When neutral antisite Sc on the Ge sublattice (Sc_Ge) in NiCoScGe2 (space group I-4m2) (simulation box of 25 atoms) is calculated with HSE, the density of states within about 0.4 eV of the Fermi level is 0.334 states/eV per atom, the spin polarisation near the Fermi level is 5.54 %, the net spin moment of the cell is 7.504 μB and the largest spin moment on one atom is 1.661 μB. We ran r²SCAN on Fe substituting for Mo (12-fold site) in Mo3Al8 (space group C2/m) (1 in 9) and found that its density of states within about 0.4 eV of the Fermi level is 0.187 states/eV per atom, its spin polarisation near the Fermi level is 7.66 %, its net spin moment of the cell is 1.994 μB and its largest spin moment on one atom is 2.212 μB. We ran HSE on a neutral Y vacancy (V_Y) in Ga3ZnY3Ge2 (space group P31m) (simulation box of 27 atoms) and found that its density of states within about 0.4 eV of the Fermi level is 0.295 states/eV per atom. When TaHf2TiSe8 (space group P2/m) is calculated with optB88-vdW, the density of states within about 0.4 eV of the Fermi level is 0.376 states/eV per atom.